With r2SCAN+U, we obtain for monoclinic HfMoO₄ (space group C2/m, no. 12) a nearest neighbours (Mo–O) of 2.00 Å and a nearest neighbours (Hf–O) of 2.08 Å.
With DFT (r2SCAN), we obtain for hexagonal RhSb (space group P6₃/mmc, no. 194) a states at the Fermi level per eV per atom of its element (Rh 4d) of 0.45, a states at the Fermi level per eV per atom of its element (Sb 5s) of 0.045 and a states at the Fermi level per eV per atom of its element (Sb 5p) of 0.33.